First-principles data

PbSb2O6-type CaSb2O6 in P-31m, +2.25% uniaxial strain along [1-100] by GLLB-SC => calculated smallest direct gap 5.623 eV
NaLi7O4 in Cm, +1% biaxial strain in the (010) plane, other dimensions held by revTPSS => calculated band gap 4.17 eV
ThTiB₄ in Cmmm, #65 by DFT (r2SCAN) => lowest optical phonon at the zone centre (negative if imaginary) 127.5 cm⁻¹
LiAg3 in I4/mmm by PET-MAD-S 1.6 (machine-learned potential) => volume 16.6 Å³/atom